cyclo[C(CHCH2)CHCHCHCHCH]* + O* → cyclo[C(CHCH)CHCHCHCHCH]* + OH* on Ru(0001)
functional: rev-vdW-DF2
C-H distance in the transition state (breaking bond): 1.46 Å
H-O distance in the transition state (forming bond): 1.28 Å
magnitude of the transition state's imaginary frequency (rigid slab): 1616 cm-1
net Bader charge on the adsorbate in the transition state: -1.37 e
zero-point correction to the forward barrier: -0.16 eV